| crystal | symmetry | theory | remark | formation energy [eV per atom] |
|---|---|---|---|---|
| 2H-MoSSe | P6_3mc | SevenNet-l3i5 (machine-learned potential) | doubtful: it includes the strain energy of another functional's geometry | -0.8 |
| monoclinic C3H6MoN2O6 | P2_1/m | rVV10 | - | -0.6 |
| monoclinic Ti2Rh2ZnCu | C2/m | PBEsol | - | -0.5 |
| orthorhombic Hf2Co2Zn | Immm | vdW-DF-cx | - | -0.4 |
| HfTiVN4 | Cmc21 | r²SCAN+SOC | - | -1.5 |
| tetragonal Hf3Au | P4/mmm | r²SCAN | - | -0.3 |
| orthorhombic ordered AgGe0.5Si0.5Te2 | Ama2 | PBEsol | - | 0.0 |
| tetragonal Pd5Mn2Sb | I4/mmm | HSE06 | not the ground state; doubtful: it includes the strain energy of another functional's geometry | -0.6 |
| trigonal ordered AlP0.5As0.375Sb0.125 | P3m1 | PBEsol | - | -0.4 |
| Mg4SSeTe2 | P-4m2 | SevenNet-l3i5 (machine-learned potential) | - | -1.1 |
| In2AlAs3 | Cm | LDA | doubtful: it includes the strain energy of another functional's geometry | -0.3 |
| monoclinic Hf2Mo | C2/m | HSE06 | - | 0.0 |
| LaTiSbO6 | P312 | HSE06 | doubtful: it includes the strain energy of another functional's geometry | -2.8 |
| tetragonal TiNbBi | P4/nmm | SCAN+rVV10 | - | -0.1 |
| monoclinic TiSnPtTe6 | Cm | rev-vdW-DF2 | - | -0.3 |
| tetragonal ZrMnRh2 | P4/mmm | PET-OMat-S (machine-learned potential) | - | -0.6 |
| rhombohedral KInBr3 | R-3 | SevenNet-l3i5 (machine-learned potential) | - | -1.3 |
| monoclinic Ni4AgSn | C2/m | SevenNet-0 (machine-learned potential) | - | 0.0 |
| Ru4CuGa5 | P4/mmm | PBEsol | - | -0.3 |
| tetragonal Cs3SeO4F | I4/mcm | PBEsol | - | -1.7 |
| triclinic ordered Hg0.2Mg0.4Zn0.4S0.2Te0.8 | P1 | r²SCAN | - | -0.7 |
| monoclinic La6Bi3PSe2 | C2/m | BEEF-vdW | - | -1.4 |
| tetragonal ScPd6Bi | P4/mmm | HSE06 | doubtful: it includes the strain energy of another functional's geometry | -0.7 |
| tetragonal AgCo2AlTe4 | I-42m | HSE06 | not the ground state; doubtful: it relaxed to a cell whose proportions differ from the given one's by over 8% | 0.1 |